Within r2SCAN+rVV10, ordered CaI$_{1.5}$Br$_{0.5}$ (P-3m1, No. 164) is found to have a layer thickness between outermost nuclei of 3.64 Å, a layer strain when freed of 0.0 %, a layer spacing in the crystal of 6.91 Å and a shortest contact between layers of 4.16 Å.